First-principles data

Compound	Case	Functional	Remark	D_0 [eV]
gas-phase dissociation Ag(Me-amd) → Ag + Me-amd	Me-amd: N,N'-dimethylacetamidinato	ωB97M-V//ωB97X-D3(BJ)	not checked against measurements	2.02